{"formula": "ordered Si0.25Ge0.75", "sg": "P-4m2, tetragonal", "xc": "AM05", "volume [Å³ per atom]": 22.6}